Compound	System	Method	Remark	Result
amorphous In-Ga-Zn oxide (In:Ga:Zn = 4:1:1)	In atom (bonded to 6 O; to 5 O without the defect; 3.29 Å from the defect) at an O vacancy (charge +2; the missing O was bonded to 2 In and 1 Zn; nearest metals Zn at 1.9 Å, In at 1.9 Å, In at 2.3 Å, In at 3.1 Å and In at 3.2 Å)	LAK on r2SCAN geometries	such values missed their lab check, which had only other elements; a learned potential made the glass	QCC C_Q for In-115 84 MHz
amorphous In-Ga-Zn oxide (In:Ga:Zn = 2:1:3)	In atom (bonded to 5 O at 2.03 to 2.57 Å), defect-free, quenched sample 6	LAK on r2SCAN geometries	such values missed their lab check, which had only other elements; a learned potential made the glass	QCC C_Q for In-115 -275 MHz
amorphous In-Ga-Zn-O (In:Ga:Zn = 3:1:1)	In atom (bonded to 5 O; 3.61 Å from the defect) at interstitial H (charge +1; as a hydroxyl; nearest metals Ga at 2.4 Å, Zn at 2.4 Å, Zn at 2.7 Å, In at 3.0 Å and In at 3.2 Å)	DFT (r2SCAN)	such values missed their lab check, which had only other elements; a learned potential made the glass	QCC C_Q for In-115 -328 MHz; electric-field-gradient (EFG) asymmetry η 0.36
amorphous In-Ga-Zn oxide (In:Ga:Zn = 4:2:3)	In atom (bonded to 5 O; 3.64 Å from the defect) at an O vacancy holding two H (charge 0; as two H on metals; the missing O was bonded to 1 In, 1 Ga and 2 Zn; nearest metals Ga at 1.6 Å, Zn at 1.9 Å, In at 2.5 Å, Zn at 2.7 Å and Zn at 3.4 Å)	DFT (r2SCAN)	such values missed their lab check, which had only other elements; a learned potential made the glass	QCC C_Q for In-115 230 MHz; electric-field-gradient (EFG) asymmetry η 0.42